wurtzite AlN, pair made of a silicon substitutional on aluminum and a boron substitutional on aluminum, charge-state-specific ground-state geometry; HSE06 hybrid DFT (remark: not checked against measurements); Fermi level above EV at which the stable charge state changes between 0 and -1, for a hydrostatic volume change of -1.5%: 5.195 eV; Fermi level above EV at which the stable charge state changes between 0 and -1, for a hydrostatic volume change of +1.5%: 5.087 eV; defect level E(0/-1) − Ev, (001) biaxial strain of +2%: 4.882 eV; (0/-1) charge transition level above the VBM at -1% strain under uniaxial stress along [100], most favorable defect orientation: 5.177 eV; (0/-1) charge transition level above the VBM at +1% strain under uniaxial stress along [100], most favorable defect orientation: 5.090 eV
gas-phase dissociation TeMe(SH)⁺ → TeMe + SH⁺; ωB97M-V//ωB97X-D3(BJ) (remark: not checked against measurements); energy change on dissociation at 0 K: 4.60 eV
RhCp(CO)2 adsorbed on Rh(111); optB88-vdW//rev-vdW-DF2 (remark: the same calculation in rev-vdW-DF2 missed its lab check); adsorption energy ΔE_ads (exothermic negative): -3.18 eV; formation energy referenced to solid Rh and gas-phase CH₄, H₂O and H₂: 6.79 eV
Co (No. 194), free-standing [101̄0] nanowire (d = 0.86 nm), temperature 300 K, axial current flow, 24 atoms in the 1D unit cell; r²SCAN on rescaled PBEsol geometries (remark: not checked against measurements; a lower magnetic state may have been missed); ballistic electrical conductance for a chemical potential shift of -0.2 eV: 6.40 G₀; ballistic electrical conductance for a chemical potential shift of -0.1 eV: 6.01 G₀; ballistic electrical conductance for a chemical potential shift of +0.1 eV: 6.22 G₀; ballistic electrical conductance for a chemical potential shift of +0.2 eV: 5.21 G₀
N on O's site near the interface of amorphous Al2O3 on amorphous InGaZnO4, 2.5 Å into the amorphous InGaZnO4 from interface 1; HSE06 hybrid DFT (remark: one site in one model; a metastable level; the glass itself may hold the carrier; includes a wider rearrangement of the stack; this method missed its lab check); E(+1/0) − EV, with EV of amorphous InGaZnO₄: 2.11 eV
Ru(CH2)Cp(CO)2 adsorbed on Ru(0001); rev-vdW-DF2 (remark: some starts fell apart, so it may be short-lived); net QTAIM charge on the adsorbate: -1.16 e; ΔΦ upon adsorption (1 adsorbate per 1.59 nm²): -1.00 eV; highest adsorbate normal-mode frequency (harmonic approximation): 3165 cm^-1
an isolated pair of neutral Cr and Y atoms, lowest electronic state found, relative to the separate atoms; scalar-relativistic r²SCAN (remark: not checked against measurements); interaction potential at an internuclear distance of 2 Å: -0.112 eV; interaction potential at an internuclear distance of 2.2 Å: -0.496 eV
amorphous TiO2 with 4.1 OH per nm², reaction O-H* + Ru(tmm)(CO)3 → O-Ru(CO)3(tmm·H)* (Ru(tmm)(CO)3 = tricarbonyl(trimethylenemethane)ruthenium) at a full inhibitor layer of butanethiol (bound by BuSH + OH* → C4H9S* + H2O; 2.7 per nm²), 1.46 nm² cell; rev-vdW-DF2//r²SCAN+rVV10 (remark: not checked against measurements; a higher saddle may lie on the way; a surface atom is drawn up, over an unknown barrier; an unconfirmed saddle; one patch of a glass that a learned potential made); transition-state energy referenced to the reactants at infinite separation: 0.98 eV; ETS − EIS, with the adsorbed state as initial state (IS): 1.63 eV; transition-state energy difference between the inhibited and uninhibited surfaces (inhibited − uninhibited, each at its best site): 0.62 eV
one Bi atom on free-standing graphene with a single C vacancy, where it lands; r²SCAN+rVV10; Bader charge on the Bi atom: 1.06 e; Hirshfeld-partitioned spin magnetization on Bi: 0.02 μ_B; total spin moment of the cell: 1 μ_B; d_min(Bi–C): 2.18 Å
amorphous HfO2 with 6.7 OH per nm², bis(ethylcyclopentadienyl)ruthenium adsorbed on a full inhibitor layer of ethanol (bound by EtOH + OH* → C2H5O* + H2O; 5.9 per nm²), less one molecule per cell,, 1.19 nm² cell, gas at 10 Pa; transition-state theory on r²SCAN+rVV10 (remark: not checked against measurements; one patch of a glass that a learned potential made; with estimated vibrations); base-10 logarithm of the equilibrium fractional coverage of the intact adsorbate at 250 °C, without reactions: -6.6
Ir(111), with a quarter layer of O in fcc hollows (2×2), surface Ir atom (bonded to 9 Ir, and to 2 C of the adsorbate; 1.0 Å below the adsorbate-free surface's top heavy atom) beside intact adsorbed pyrrole, coverage 0.98 per nm²; PBEsol ΔSCF on r²SCAN+rVV10 geometries (remark: its lab check passed, but had no case like this; a bond of the surface opens); Ir 4f7/2 core-level binding energy relative to EF (calibrated against one experimental peak): 60.52 eV; iridium 4f7/2 core-electron binding energy shift (ΔCEBE) from the same level in the substrate: -0.28 eV
the gas-phase ligand exchange Ti(N(CH3)2)4 + Si2H6 → TiH(N(CH3)2)3 + CH3N(CH3)SiH2SiH3; PBE0-D3(BJ)//ωB97X-D3(BJ) (remark: not checked against measurements); enthalpy change of the reaction at 298 K: 58.5 kJ mol⁻¹
gaseous HfI(NMe2)3, name: tris(dimethylamido)iodohafnium; ωB97M-V//ωB97X-D3(BJ); N 2p contribution to the orbital from which the electron is removed in vertical ionisation: 65 %; H 1s contribution to the orbital from which the electron is removed in vertical ionisation: 16 %; Hf 5d contribution to the orbital from which the electron is removed in vertical ionisation: 8 %; I 5p contribution to the orbital from which the electron is removed in vertical ionisation: 6 %; RMS radius of the orbital vacated by vertical ionization: 1.8 Å
gas-phase ion-pair formation e⁻ + SiH3(hmds) → SiH2(hmds)⁺ + H⁻ + e⁻, hmds: bis(trimethylsilyl)amido; r²SCAN-D4//ωB97X-D3(BJ) (remark: not checked against measurements); thermochemical threshold at 0 K: 9.10 eV
adlayer of acac on Sc/Si-terminated ScSi(010) (axes c < a < b), 1.6 nm² cell, acac: acetylacetonate; rev-vdW-DF2 (remark: not checked against measurements); average formation energy per adsorbate at a coverage of 0.6 nm⁻², relative to gas-phase CH₄, H₂O and H₂: 2.17 eV; average formation energy per adsorbate at a coverage of 2.5 nm⁻², relative to gas-phase CH₄, H₂O and H₂: 2.08 eV; average formation energy per adsorbate at a coverage of 3.1 nm⁻², relative to gas-phase CH₄, H₂O and H₂: 2.24 eV
amorphous SiO2 with 4.1 OH per nm², reaction C2H3O2* + H* → AcOH at a full inhibitor layer of acetic acid (bound by AcOH + OH* → C2H3O2* + H2O; 3.4 per nm²), 1.45 nm² cell; ωB97M-V//r²SCAN+rVV10 (remark: r2SCAN+rVV10 missed its lab check on layers' densities and losses; one patch of a glass that a learned potential made; the slab has a lower form); activation energy (E_act): 1.59 eV; E_rxn, adsorbed final state: 0.87 eV; reaction energy including product desorption: 1.68 eV; gaseous product desorption energy: 0.81 eV
4H-SiC (No. 186), iron substitutional on silicon, 4H polytype, charge +1, spin 3/2, on the hexagonal site of Si, about C3v symmetry, nucleus: C with 3 Si at 1.87 to 1.88 Å and 1 Fe at 1.94 Å, 1.94 Å from the atom with the most spin; HSE06 hybrid DFT (remark: the ground state is unsure); isotropic ¹³C hyperfine coupling constant: 13.0 MHz; dipolar part of the ¹³C hyperfine interaction, (A∥ − A_iso)/2: 6.02 MHz; Voronoi spin population of the atom: 0.156 electrons; s-projected spin magnetization within the atom's PAW sphere: 0.007 electrons; p contribution to the site's PAW-sphere spin magnetisation: 0.067 electrons
Al(CH₃CH(CH₂)CH₃)2(acac)* on Al–Rh-terminated RhAl(110), acac: acetylacetonate; rev-vdW-DF2 (remark: this method missed its lab check on binding energies); ΔG_ads (harmonic approximation, 200 °C, 10 Pa): -0.14 eV; ΔG_ads (harmonic approximation, 300 °C, 10 Pa): 0.22 eV; ΔG_ads (harmonic approximation, 400 °C, 10 Pa): 0.58 eV
reaction MoO2Br2* + SiCl3* → MoO2Br* + SiBrCl3* on Si-terminated hexagonal MoSi2(10-11); rev-vdW-DF2 (remark: this method puts whole depositions too far uphill); surface reaction energy ΔE, each adsorbate in its own cell: 0.42 eV
dissociative attachment process e + Mo(CF₃)Cl₅ → Cl + Mo(CF₃)Cl₄⁻ in the gas phase; r²SCAN-D4//ωB97X-D3(BJ) (remark: not checked against measurements); thermochemical threshold at 0 K: -2.17 eV
Mn at the Σ5 (210)[001] symmetric tilt grain boundary in fcc Cu, substituting for Cu, 1.17 solute atoms per nm²; PBEsol + Landauer transport (remark: the same calculation in r2SCAN missed its lab check on pure metals' clean boundaries; what a magnetic solute adds depends strongly on the functional; may not be converged); solute-induced increase in specific grain boundary resistance: 0.050 fΩ m²; area-normalized resistance: 0.189 fΩ m²; average electron reflection coefficient: 18.0 %; specific Landauer conductance (per unit area): 0.9503 ×10¹⁵ S/m²
CH₃N(C)CH₂C(CH)O on Ni(111); RPBE//rev-vdW-DF2 (remark: the same calculation in rev-vdW-DF2 missed its lab check); formation energy w.r.t. CH₄(g) + NH₃(g) + H₂O(g) + H₂(g): 8.09 eV
adlayer of C₆H₆ on the Si termination of Mo₃Si(110), simulation cell of 2.03 nm² in the surface plane; optB88-vdW//rev-vdW-DF2 (remark: not checked against measurements); mean energy of adsorption per adsorbed species at 0.5 nm⁻² (more negative = stronger binding, zero = unbound): -0.61 eV; mean energy of adsorption per adsorbed species at 1.0 nm⁻² (more negative = stronger binding, zero = unbound): -0.63 eV; mean energy of adsorption per adsorbed species at 1.5 nm⁻² (more negative = stronger binding, zero = unbound): -0.64 eV; mean energy of adsorption per adsorbed species at 2.0 nm⁻² (more negative = stronger binding, zero = unbound): -0.66 eV; mean energy of adsorption per adsorbed species at 2.5 nm⁻² (more negative = stronger binding, zero = unbound): -0.65 eV; mean energy of adsorption per adsorbed species at 3.0 nm⁻² (more negative = stronger binding, zero = unbound): -0.67 eV
gas-phase reaction Zr(NEtMe)4 + H2O → Zr(NEtMe)3(OH) + HNEtMe; ωB97M(2)//PBE0-D3(BJ) (remark: not checked against measurements; the reactants first form a complex; the barrier from the reactants' complex may be much higher); ΔH‡ (298 K), one step, relative to separated reactants: -28.4 kJ mol⁻¹